Calculated properties

Calculations on Fe2In2Th4GeAsO10 in P4mm with DFT-r2SCAN yield a formation energy of -2.75 eV per atom.

With r2SCAN+rVV10, we obtain for GeSe<sub>3</sub>S in P1 (no spin) a formation energy of -0.18 eV per atom.

With DFT-r2SCAN, we obtain for Mn11W3N14 in C2 a formation energy of -0.59 eV per atom.

With r2SCAN+rVV10, we obtain for BAsO<sub>3</sub>Se in P2<sub>1</sub> a formation energy of -1.57 eV per atom.

With DFT-PBEsol, we obtain for LiV<sub>4</sub>TlC<sub>42</sub>S<sub>8</sub> in P3 a formation energy of -0.23 eV per atom.

With DFT-r2SCAN, we obtain for YCrRu in Imma a formation energy of -0.11 eV per atom.

With DFT-r2SCAN, we obtain for Zr<sub>2</sub>Nb<sub>2</sub>Al<sub>3</sub> in P6/mmm a formation energy of -0.48 eV per atom.

Calculations on ZnInHfN3 in P21 with r2SCAN+rVV10 yield a formation energy of -0.80 eV per atom.

Calculations on LaAg3Zn5 in Pnma (no spin) with DFT-r2SCAN yield a formation energy of -0.17 eV per atom.

Calculations on Cu<sub>2</sub>NiO<sub>3</sub> in C2/c with r2SCAN+U yield a formation energy of -0.92 eV per atom.

With DFT-r2SCAN, we obtain for BaLa<sub>2</sub>Ga<sub>2</sub>As<sub>4</sub> in P-1 a formation energy of -1.24 eV per atom.

With r2SCAN+rVV10, we obtain for diiron arsenide (Fe<sub>2</sub>As) in P4/nmm a formation energy of -0.04 eV per atom.